Simulation summary

formula & system & functional & remark & Y 3d core-level shift relative to the same site in the perfect crystal [eV] & Y 3d core-level shift with respect to the site-averaged pristine bulk value [eV] \\
\hline
cubic Y$_2$O$_3$ & Al$_{\mathrm{Y}}$-F$_{\mathrm{O}}$ pair, charge +1, on the Y site with 6 O at 2.25 to 2.33 Å, atom: Y with 5 O at 2.21 to 2.41 Å and 1 F at 2.31 Å, 2.3 Å from the defect & PBEsol ΔSCF on r²SCAN geometries & such values missed their lab check, which had only other elements & 0.65 & 0.72 \\